Simulation summary

crystal & symmetry & functional & Re(ε) at 633 nm & Im(ε) at 633 nm \\
\hline
Au7GaBi2 & P-4m2 & r2SCAN & -15 & 19 \\
Hf (hafnium) & Cmcm & r2SCAN & 2.4 & 25 \\
CuDySi & P63/mmc & r2SCAN & -8.2 & 14 \\
In5PdZr & P4/mmm & r2SCAN & -0.41 & 24 \\